When the band of the antisymmetric deformation of CH3 bonded to Al (6 modes per cell) at the reacting site after the step O-SiMe3* + [AlMe2(OiPr)]2 → O-Al2Me3(OiPr)2* + SiMe4 (earlier: SiMe3(NMe2) binds at O-H and loses NMe2 as HNMe2) on hydroxylated α-cristobalite SiO2(101) (single silanols, 4.9 OH/nm²) (1.6 nm² supercell) is calculated with r2SCAN+rVV10 (remark: such values missed their lab check in r2SCAN+rVV10; the product may have lower forms), the intensity-weighted centroid of the harmonic frequencies is 1449 cm⁻¹ and the ω_harm (D in place of H) is 1046 cm⁻¹.